| formula | space group | system | theory | remark | defect–dislocation binding energy, positive for attraction [eV] |
|---|---|---|---|---|---|
| rhodium metal | No. 225 | rhodium interstitial at an edge dislocation with Burgers vector b = 1/2⟨110⟩, Burgers vector 1/2⟨110⟩, line along ⟨112⟩, glide plane (111), one defect per 9.3 Å of line | RPBE on PBEsol geometries | the same calculation in r2SCAN missed its lab check in other metals; may not be converged with the cell's size | 3.77 |